| formula | system | method | remark | S–T gap E<sub>singlet</sub> − E<sub>triplet</sub> (without ZPVE) [eV] |
|---|---|---|---|---|
| gaseous W(O)Me⁻ | triplet, anion of: methyloxotungsten | B2GP-PLYP-D3(BJ)//ωB97X-D3(BJ) | the singlet is spin-contaminated, so the true gap is probably about twice this | 0.26 |